First-principles data

trigonal TaMoSi2C4 [#156]; WC; theoretical electronic band gap: 0.00 eV
tetragonal Mg3Hg2S3Te2 [#119]; DFT (PBEsol); average electron effective mass: 0.09 m₀
spinel Y2CdS4; DFT-LDA; V/N: 24.0 A^3/atom
hexagonal Sc3RuIr2Al3 [#189], under uniaxial strain of -3.6% in the [0001] direction; DFT-LDA; V/N: 15.7 A^3/atom
monoclinic C5Cl3MnO5Sn [#14], biaxially strained by -1% in the (001) plane; r2SCAN+rVV10; average electron effective mass: 1.84 m₀
orthorhombic Mo2Mn3Al [#65]; PET-OMat-S (machine-learned potential); lowest zone-centre optic mode frequency (negative when imaginary): 138.5 cm-1
cubic Sr2VGeO6 [#225]; r2SCAN meta-GGA (remark: doubtful: the cells may differ in a second way, such as a distortion that only some of them made, so their differences needn't come from the stated change); theoretical electronic band gap: 0.00 eV
Ti4Ir2Co4NiPtAl4 [I-42m], +2% uniaxial strain along [001]; BEEF-vdW; net magnetization: 0.25 Bohr magnetons per atom
monoclinic Zn2Si2As3Sb [#5]; HSEsol; theoretical electronic band gap: 1.31 eV
tetragonal Co2WSi3 [#115]; DFT (PBEsol); bulk elastic modulus: 216 GPa
tetragonal MnCdAl2 [#139]; DFT (PBEsol) (remark: not the ground state; doubtful); c lattice constant: 7.990 Å; avg. NN distance at the Cd site (12 neighbors): 2.767 Å
cubic KNbS3 [#221]; SCAN; V/N: 22.8 A^3/atom
LuBiO4 [P2/c]; SevenNet-l3i5 (machine-learned potential) (remark: doubtful); V/N: 12.9 A^3/atom
cubic Ba2PtNiSe6 [#225]; HSE12; theoretical electronic band gap: 0.00 eV
Zr2VS2Se4 [P3m1]; rev-vdW-DF2; net magnetization: 0.12 Bohr magnetons per atom
rhombohedral YMoN2 [#166]; DFT (PBEsol); mean density of states in a window of roughly ±0.2 eV centred on EF: 0.399 states/eV per atom; mean magnitude of the group velocity on the Fermi surface: 4.223 10⁵ m/s
TaWHf2C4 [C2/m]; vdW-DF3-opt1; mean density of states in a window of roughly ±0.2 eV centred on EF: 0.310 states/eV per atom
Pd2CuAl4 [R-3m]; mBEEF (remark: doubtful: it includes the strain energy of another functional's geometry); formation enthalpy: -0.74 eV atom⁻¹
NbRuFeIn [F-43m]; r2SCAN meta-GGA; V/N: 15.1 A^3/atom
orthorhombic Sc2Se2Te [#71], biaxially strained by +0.5% in the (001) plane; DFT-LDA; strain energy per atom: 0.470 meV atom⁻¹; average of the two in-plane principal stresses (tension taken as positive): 0.653 GPa
triclinic MgAg2SiTeSe3 [#1]; PET-OMAD-S (machine-learned potential); total energy minus that of the Cm configuration in which 67% of pairs are unlike: -10.97 meV atom⁻¹
monoclinic YInAl2N4 [#12]; DFT (PBEsol); lowest zone-centre optic mode frequency (negative when imaginary): 144.0 cm-1; ε∞ (isotropic average): 7.770; zero-frequency electronic refractive index (directional average): 2.788
rock-salt GeSe [Fm-3m], at 2 GPa; DFT-LDA; G_VRH: 56.19 GPa; Hill-averaged Young's modulus: 136.6 GPa; elastic constant C11: 224.5 GPa; elastic constant C12: 7.65 GPa; elastic constant C44: 35.00 GPa; Poisson's ratio (Hill): 0.215
rhombohedral Cs3TaSeTe3 [#160]; DFT (PBEsol); lowest zone-centre optic mode frequency (negative when imaginary): 28.69 cm-1